{"compound": "tetragonal InCsH₄", "space_group": "No. 121", "method": "AFQMC on cohesion (with the RPA's size correction)", "cohesive energy by AFQMC [eV per atom]": 2.24, "share of the cohesive energy that comes from correlation [%]": 28}